Simulation summary

LDA gives Ru<sub>2</sub>CoAl<sub>2</sub> (No. 139) a bulk modulus B of 210 GPa. r²SCAN+rVV10 predicts that a 2D form of WO<sub>2</sub>F<sub>2</sub> (No. 9) (thickness 1 layer) has an ionization potential of 9.22 eV.